Calculated properties

crystal  symmetry  case  method  volume [Å³ per atom]
Ag2SiS3  Cmc21  -  AM05  21
tetragonal ordered Ga2SnTe0.5S0.5  I-4  -  r2SCAN  27
triclinic Mg6O3SSe2  P1  at 6 GPa  PBEsol  15
orthorhombic MgSSe2Zn2  Imm2  -  PET-OMat-S+D3(BJ) (machine-learned potential)  23